DFT results

the aqueous cleavage of the Zr-O bond of Zr(OSiH3)2(OH)-OSiH3 (a cluster model of a silicate of Zr) by HF (3 further explicit waters, etchant at 1 mol/L, a path on which the metal first binds the new group) was studied in r2SCAN-D4/SMD//B3LYP-D4 (remark: this method missed its lab check; includes the metal's uptake of water; the metal may hold too few waters; forms with a further bridge, which can be much lower, were left out), where its ΔG of the product complex vs. separated reactants (25 °C) equals -38.5 kJ/mol. Within TASK, near-interface P_In in the pseudomorphic In0.5Ga0.5As/InP(001) heterostructure (6.8 Å from the interface 1 plane, in InP, coordinated to 4 P) (remark: one site in one model; shallow levels aren't counted) is found to have a stable defect charge at EF − EV = 0, with EV that of In0.5Ga0.5As of 2 e and a charge state with the lowest formation energy for EF at the CBM of In0.5Ga0.5As of 0.00 e. Within rev-vdW-DF2, CH3CH(CH3)OH adsorbed on Mo(110) precovered with 10.7 F per nm² (1.12 nm² cell) (remark: the layer has a lower arrangement that the search missed) is found to have a d(O_ads–Mo_surf), shortest of 2.32 angstrom, an adsorbate C–C bond length of 1.51 angstrom and an intramolecular C–O bond length of the adsorbed species of 1.52 angstrom. Within HSE06, a Mn substitutional on Si in zinc-blende Si0.5Ge0.5 (an ordered alloy, charge -2, spin 5/2, about Td symmetry, nucleus: Si with 4 Ge at 2.37 to 2.41 Å, 3.94 Å from the atom with the most spin, mean of 12 alike) is found to have a net unpaired spin inside the atomic Voronoi polyhedron of 0.014 electrons, a site-projected net spin of s character (PAW sphere) of 0.003 electrons, an atomic p spin population ρp (PAW sphere) of 0.003 electrons and a d-orbital spin population in the atom's PAW sphere of 0.001 electrons. Within r2SCAN+rVV10, a neutral Te atom on Ge's site in clean Ge(111)-2×2 with adatoms (1.66 nm² cell) (remark: this method missed its lab check; includes a rearrangement of the surface) is found to have a L6-to-adatom-site segregation energy, negative if favourable of -2.44 eV, a segregation energy L6 → L1 (under adatom), negative = favourable of -2.03 eV, a segregation energy from the sixth atomic layer to the top atomic layer (a threefold site), negative if favourable of -2.12 eV, a 6th-to-2nd-layer segregation energy, negative when segregation is favoured of -1.23 eV and an E(layer 3) − E(layer 6) of -0.71 eV. Within PBEsol on r2SCAN geometries, the recoil ejection of Cu from the surface of initially clean Cu(111) with 13.7 O atoms added per nm² (out-of-plane outward kick to Cu, surface bonds 4 Cu-Cu and 2 Cu-O, 0.93 Å below the highest atom, 0.66 nm² cell, T 0 K) (remark: the same calculation in r2SCAN missed its lab check on differences between elements' cohesive energies; may be of another electronic state than r2SCAN's) is found to have an unrelaxed removal energy of neutral Cu (all atoms fixed) of 5.02 eV. Within r2SCAN+rVV10, a 6-atom Sb cluster on TiN(111) capped by 1 ML F occupying the N sites of the following layer (most stable flat-lying geometry) (remark: an idealized termination) is found to have a shortest Sb-Sb distance in the cluster of 2.71 angstrom, a shortest distance to a surface F atom of 3.48 angstrom, a net Bader charge of the cluster of 0.12 e, a sum of the Hirshfeld spin moments of the cluster atoms of 0.0 Bohr magnetons and an E_adh (vs. isolated cluster at its as-adsorbed geometry, positive if bound) of 0.94 eV. A substrate-free layer, 1.81 nm thick, parallel to the (112) plane of niobium arsenide (NbAs) (space group I41md) (thickness: 16 atomic layers, surfaces: nonequivalent, top termination: Nb) was studied in r2SCAN (remark: magnetic here, unlike the bulk, perhaps spuriously; the density wasn't fully converged), where its relaxed interlayer spacing d_1,2 (layers numbered from the top, negative as they have exchanged places) equals -0.080 angstrom, its relaxed interlayer distance between layers 2 and 3 from the top equals 2.054 angstrom and its relaxed interlayer distance between layers 3 and 4 from the top equals 0.510 angstrom. A Cl atom (bonded to Hf; one of 4 alike) of intact adsorbed HfCl4 on amorphous Si3N4 surface with F and NH densities of 4.3 and 4.3 nm⁻², respectively (adsorption density 0.86 nm⁻²) was studied in HSE06 ΔSCF on r2SCAN+rVV10 geometries (remark: its lab check passed, but had no case like this; one small patch, and a learned potential made the glass; the surface is metastable, as it has a lower form), where its Cl 2p3/2 core-level binding energy (CLBE, from the surface's pre-adsorption vacuum level, aligned to one measured peak) equals 203.93 eV. The removal of one surface atom as GaBr3(g) on initially bare (10-10)-oriented GaN after a surface uptake of 3.0 × 10¹⁴ HBr/cm² (simulation cell with a 0.99 nm² cross-section parallel to the surface) was studied in HSE06//r2SCAN+rVV10 (remark: not checked against measurements; an upper bound), where its energy cost of removal at the easiest site found, with any ligands abstracted from the surface equals 7.55 eV. Within r2SCAN, tetragonal (P42/nmc) HfO2 with La on 12.5% of the cation sites and compensating vacancies on 3.12% of the O sites, with the dopants filling adjacent cation planes in turn, normal to the polar phase's b axis (stress-free, Hf28La4O62 cell) (remark: the same calculation in r2SCAN+rVV10 missed its lab check; the tetragonal cell is distorted, and is tetragonal only on average) is found to have a total energy difference with respect to the polar Pca2_1 polymorph of -6.4 meV per formula unit. Within r2SCAN with HSE06 band edges, Nb on Mg's site in MgZn7Se8 (space group F-43m) (an ordered alloy) (remark: less sure for a partly filled d or f shell; the host's gap may be too narrow) is found to have a (1+/2+) thermodynamic transition level above the valence band edge of 0.65 eV, a (1+/2+) thermodynamic transition level below the conduction band edge of 1.85 eV, a (0/1+) thermodynamic transition level above the valence band edge of 2.41 eV and a (0/1+) thermodynamic transition level below the conduction band edge of 0.08 eV. Within DD-r2SCAN, a Sr substitutional on Hf in hafnium oxide (HfO2) (space group Pca21) (spin magnetic moments of 1 and 0 μB in charge states -1 and -2, respectively) (remark: one charge is never the lowest (negative U); from an extrapolated curve; such values missed their lab check) is found to have a Franck–Condon shift dFC in charge state -1, from the geometry of charge state -2 of 1.34 eV and a Huang–Rhys factor in charge state -1, starting from the geometry of charge state -2 of 39. Within r2SCAN+rVV10, a Mo atom (in F4Mo; bonded to 4 F, and to 2 O of the surface) of the adsorbed product of the step O-H* + O-MoF5* → (O)2MoF4* + HF (earlier: MoF6 binds at O-H and loses F as HF) on am-InGaZnO4 with a surface OH concentration of 6.9 per nm² (adsorption density 0.86 nm⁻²) (remark: one small patch, and a learned potential made the glass; the surface is metastable, as it has a lower form; the product may have lower forms) is found to have a length of the shortest molybdenum–fluorine bond of 1.85 angstrom, a Mo-F bond length (max) of 2.15 angstrom, a shortest Mo(adsorbate)–O(surface) bond length of 1.74 angstrom, a d_max(Mo–O) to the surface of 1.81 angstrom and a perpendicular height above the outermost heavy atom of the adsorbate-free substrate of 0.0 angstrom. An Y substitutional on Ti in anatase titanium dioxide (spin magnetic moments of 1 and 0 μB in charge states 0 and -1, respectively) was studied in HSE06 (remark: the same atoms are lower as another defect; such energies were too low in their lab check), where its vertical emission energy for radiative electron capture at charge state 0 equals 1.14 eV. Within r2SCAN+rVV10, Ge(110):H, one H on each top Ge atom, after substituting Br for 2.2 H per nm² (simulation cell with a 1.36 nm² cross-section parallel to the surface) (remark: from a provisional projection) is found to have an average back-bond ICOHP to Ge before surface modification (bonds that stay intact, surface Ge that receives 1 added Br) of -5.32 eV and a bond-averaged ICOHP for intact back bonds from surface Ge with 1 added Br to neighboring Ge, after modification of -5.31 eV.